{"compound": "α-cristobalite SiO₂(101) surface with 4.9 single silanol groups per nm²", "system": "band of the antisymmetric deformation of CH3 bonded to Si (6 modes per cell) at the reacting site before the step O-SiMe3* + ZrCl4 → O-ZrCl3* + SiMe3Cl (earlier: SiMe3(NMe2) binds at O-H and loses NMe2 as HNMe2), 1.6 nm² supercell", "method": "rev-vdW-DF2", "remark": "such values missed their lab check in r2SCAN+rVV10", "intensity-weighted centroid of the harmonic frequencies [cm⁻¹]": 1414}